First-principles data

interstitial F in a-HfO2/a-SiO2 with 1.7 per nm² of excess O, between TiN(001) electrodes, 2.0 Å from the electrode's outer plane at interface 2 (with the amorphous SiO2), 8.6×10¹³ per cm² | r2SCAN (remark: one site in one model; not checked against measurements) | defect formation energy at the electrode Fermi level, referenced to F2 molecules: -4.22 eV